{"formula": "α-cristobalite SiO2(101) with 4.9 single silanols per nm²", "case": "band of the torsion of OH bonded to B (one mode per cell) at the reacting site before the step B-O-H* + HfCl4 → B-O-HfCl3* + HCl (earlier: BCl3 binds at O-H and loses Cl as HCl, then H2O replaces the grafted group's Cl with OH, releasing HCl (twice)), 1.6 nm² cell", "xc": "rev-vdW-DF2", "remark": "not checked against measurements", "infrared intensity (per cell, field normal to the surface) [km/mol]": 71}
{"formula": "otherwise H-covered Si(110)", "case": "band of the Si-H stretch of SiH bonded to three Si (2 modes per cell) beside the reacting site before the step AsH3(g) → AsH2* + H* (at two bonded surface atoms (bare Si and bare Si)), 1.3 nm² cell", "xc": "rev-vdW-DF2", "remark": "not checked against measurements", "infrared intensity (per cell, field normal to the surface) [km/mol]": 20}
{"formula": "clean Ru(0001) surface", "case": "band of the symmetric C-H stretch of CH2 bonded to C and Zn (one mode per cell) at the reacting site after the step ZnEt2 → ZnEt* + Et*, 1.0 nm² cell", "xc": "DFT (PBEsol)", "remark": "not checked against measurements; the product may have lower forms", "infrared intensity (per cell, field normal to the surface) [km/mol]": 3.1}
{"formula": "amorphous InGaZnO4 with 6.9 OH per nm²", "case": "band of the bend of OH bonded to Hf and In (the lower in wavenumber of 2 such; one mode per cell) at the reacting site before the step O-HfCl3* + H2O → O-HfCl2(OH)* + HCl (earlier: HfCl4 binds at O-H and loses Cl as HCl), 1.2 nm² cell", "xc": "r2SCAN+rVV10", "remark": "not checked against measurements; one small patch, and a learned potential made the glass; other bonds also changed, which the equation doesn't show", "infrared intensity (per cell, field normal to the surface) [km/mol]": 28}
{"formula": "β-Si3N4(0001) with NH2 and NH coverages of 6.0 and 6.0 nm⁻²", "case": "band of the rock of NH2 bonded to Si (3 modes per cell) at the reacting site before the step N-H* + Mo(NtBu)2(NMe2)2 → N-Mo(NtBu)2(NMe2)* + HNMe2, 1.5 nm² cell", "xc": "DFT (PBEsol)", "remark": "not checked against measurements; rough, from few k-points", "infrared intensity (per cell, summed over both in-plane directions) [km/mol]": 370}
{"formula": "amorphous HfO2 with 6.7 OH per nm²", "case": "band of the bend of OH bonded to two Hf (the highest in wavenumber of 7 such; one mode per cell) at the reacting site after the step O-HfCl3* + H2O → O-HfCl2(OH)* + HCl (earlier: HfCl4 binds at O-H and loses Cl as HCl), 1.2 nm² cell", "xc": "DFT (PBEsol)", "remark": "not checked against measurements; one small patch, and a learned potential made the glass; the product may have lower forms", "infrared intensity (per cell, field normal to the surface) [km/mol]": 2.3}